Calculated properties

the surface step AlI₂* + NiCl₂* → AlClI₂* + NiCl* on the aluminum-terminated (101̄1) face of Ni₂Al₃ was studied in RPBE//rev-vdW-DF2 (remark: this method puts whole depositions too far uphill), where its surface reaction energy ΔE, each adsorbate in its own cell equals -0.23 eV.
Within RPBE//rev-vdW-DF2, loss of the cyclic CCH₂CH₂CHCHCH₂CH₂CH ligand from adsorbed Ir(cyclo-CCH₂CH₂CHCHCH₂CH₂CH) to the Ir(100) surface, leaving Ir* (remark: this method puts whole depositions too far uphill) is found to have a surface reaction energy ΔE, each adsorbate in its own cell of 0.76 eV.
Within rev-vdW-DF2//r2SCAN+rVV10, the etch step *RuF3 + *F → RuF4(g) (the Ru is an adatom, and takes F from the terrace) on RuAl(110) with a terrace F coverage of 4.0 nm⁻² (1.00 nm² surface cell) (remark: not checked against measurements; its electronic state is in doubt; r2SCAN+rVV10's magnetism here may be an artefact; the open-shell product is less sure) is found to have a net reaction energy after product desorption of 5.66 eV and an E_des of the gaseous product of 4.61 eV.
Within RPBE//r2SCAN+rVV10, the reaction NH3 → NH2* + H* (dissociative adsorption) on clean α-quartz SiO₂(0001) with its dangling bonds closed by Si-O-Si linkages (1.44 nm² supercell) (remark: not checked against measurements; another bond may react more easily; may be largely strain) is found to have a reaction energy ΔEr with respect to the isolated reactants of 2.57 eV.